Calculated properties

scandium trialuminide (Al3Sc) (Pm-3m, #221), substrate-free layer, 1.3 nm thick, parallel to the (110) plane, 9 atomic layers, Al-terminated on both sides, T = 300 K, transport along [1-10]
functional: r2SCAN
remark: not checked against measurements
ballistic conductance per unit width at E − EF = -0.2 eV: 7.09 G₀/nm
ballistic conductance per unit width at E − EF = -0.1 eV: 7.95 G₀/nm
ballistic conductance per unit width at E − EF = +0.1 eV: 7.13 G₀/nm
ballistic conductance per unit width at E − EF = +0.2 eV: 6.60 G₀/nm

niobium (Nb) (Im-3m, #229), substrate-free layer, 0.66 nm thick, parallel to the (100) plane, [001] transport, 4 ML slab, 300 K
functional: PBEsol on rescaled r2SCAN geometries
remark: not checked against measurements; functionals differ widely on its moments
ballistic conductance per unit width G/W: 11.0 G₀/nm
ballistic Landauer conductance per cross-sectional area G/A: 1.30 ×10¹⁵ S/m²
ballistic conductance per area normalized to the bulk value: 0.659
σ/σ_bulk in the constant relaxation time approximation with τ = τ_bulk: 0.380
ratio of majority-spin to total ballistic conductance: 50 %

gold (Au) (Fm-3m, #225), substrate-free layer, 1.91 nm thick, parallel to the (111) plane, [1-21] transport, 8 ML slab, 300 K
functional: r2SCAN
remark: not checked against measurements
ballistic conductance per unit width G/W: 20.5 G₀/nm
ballistic Landauer conductance per cross-sectional area G/A: 0.831 ×10¹⁵ S/m²
ballistic conductance per area normalized to the bulk value: 0.961
σ/σ_bulk in the constant relaxation time approximation with τ = τ_bulk: 0.964

Ru (P63/mmc), free-standing 0.7 nm thick (10-10) film, 6 atomic layers, both faces Ru-terminated and cut 0.78 Å above the next layer, 300 K, current along [0001]
functional: PBEsol + non-self-consistent spin-orbit coupling on rescaled r2SCAN geometries
remark: not checked against measurements; functionals differ widely on its moments
ballistic conductance per unit width G/W: 12.0 G₀/nm
ballistic Landauer conductance per cross-sectional area G/A: 1.33 ×10¹⁵ S/m²
ballistic conductance per area normalized to the bulk value: 0.798
σ/σ_bulk in the constant relaxation time approximation with τ = τ_bulk: 0.363

Ta (Im-3m), free-standing 0.7 nm thick (110) film, 3 atomic layers, with 6.5 Cl atoms/nm² adsorbed in an ordered layer on the top face, 300 K, current along [1-1-1]
functional: PBEsol on rescaled r2SCAN geometries
remark: not checked against measurements
ballistic conductance per unit width at E − EF = -0.2 eV: 9.35 G₀/nm
ballistic conductance per unit width at E − EF = -0.1 eV: 9.15 G₀/nm
ballistic conductance per unit width at E − EF = +0.1 eV: 9.04 G₀/nm
ballistic conductance per unit width at E − EF = +0.2 eV: 9.40 G₀/nm

molybdenum (Mo) (Im-3m, #229), substrate-free layer, 2.9 nm thick, parallel to the (110) plane, 13 layers of atoms, upper face decorated with ordered nitrogen adatoms (7.1 nm⁻²), J ∥ [001], T = 300 K
functional: r2SCAN
remark: not checked against measurements
ballistic conductance per unit width G/W: 34.4 G₀/nm
ballistic Landauer conductance per cross-sectional area G/A: 0.919 ×10¹⁵ S/m²
ballistic conductance per area normalized to the bulk value: 0.746
σ/σ_bulk in the constant relaxation time approximation with τ = τ_bulk: 0.599
G_bal/G_bal,clean along the same crystal direction: 0.721

tungsten disilicide (WSi2) (I4/mmm, #139), substrate-free layer, 0.78 nm thick, parallel to the (001) plane, atomic layers: 6, termination: Si on W (both faces), unrelaxed first interlayer spacing: 1.29 Å, temperature: 300 K, current direction: [110]
functional: PBEsol on rescaled r2SCAN geometries
remark: not checked against measurements
ballistic conductance per unit width at E − EF = -0.2 eV: 7.63 G₀/nm
ballistic conductance per unit width at E − EF = -0.1 eV: 5.97 G₀/nm
ballistic conductance per unit width at E − EF = +0.1 eV: 6.97 G₀/nm
ballistic conductance per unit width at E − EF = +0.2 eV: 6.94 G₀/nm

Rh (Fm-3m), free-standing 0.66 nm thick (111) film, 3 atomic layers, 300 K, current along [1-21]
functional: PBEsol + non-self-consistent spin-orbit coupling on rescaled r2SCAN geometries
remark: not checked against measurements
ballistic conductance per unit width G/W: 17.0 G₀/nm
ballistic Landauer conductance per cross-sectional area G/A: 2.02 ×10¹⁵ S/m²
ballistic conductance per area normalized to the bulk value: 0.885
σ/σ_bulk in the constant relaxation time approximation with τ = τ_bulk: 0.674

W (Im-3m), free-standing 4.04 nm thick (110) film, 18 atomic layers, 300 K, current along [001]
functional: RPBE on rescaled r2SCAN geometries
remark: not checked against measurements
ballistic conductance per unit width at E − EF = -0.2 eV: 47.3 G₀/nm
ballistic conductance per unit width at E − EF = -0.1 eV: 47.5 G₀/nm
ballistic conductance per unit width at E − EF = +0.1 eV: 53.1 G₀/nm
ballistic conductance per unit width at E − EF = +0.2 eV: 58.5 G₀/nm

copper (Cu) (Fm-3m, #225), substrate-free layer, 0.83 nm thick, parallel to the (111) plane, [1-21] transport, 4 ML slab, 300 K
functional: r2SCAN
remark: not checked against measurements
ballistic conductance per unit width at E − EF = -0.2 eV: 11.9 G₀/nm
ballistic conductance per unit width at E − EF = -0.1 eV: 12.0 G₀/nm
ballistic conductance per unit width at E − EF = +0.1 eV: 12.4 G₀/nm
ballistic conductance per unit width at E − EF = +0.2 eV: 12.5 G₀/nm

cobalt aluminide (CoAl) (Pm-3m, #221), substrate-free layer, 2.4 nm thick, parallel to the (110) plane, [1-10] transport, 12 ML slab, 300 K
functional: PBEsol
remark: not checked against measurements
ballistic conductance per unit width G/W: 11.4 G₀/nm
ballistic Landauer conductance per cross-sectional area G/A: 0.370 ×10¹⁵ S/m²
ballistic conductance per area normalized to the bulk value: 0.849
σ/σ_bulk in the constant relaxation time approximation with τ = τ_bulk: 0.687

titanium disilicide (TiSi2) (Fddd, #70), substrate-free layer, 1.7 nm thick, parallel to the (001) plane, a shortest and c longest, 8 atomic planes, 5.1 ordered O adatoms per nm² on the top side, I ∥ [100] at 300 K
functional: r2SCAN
remark: not checked against measurements
ballistic conductance per unit width G/W: 10.9 G₀/nm
ballistic Landauer conductance per cross-sectional area G/A: 0.496 ×10¹⁵ S/m²
ballistic conductance per area normalized to the bulk value: 0.741
σ/σ_bulk in the constant relaxation time approximation with τ = τ_bulk: 0.511
G_bal/G_bal,clean along the same crystal direction: 0.953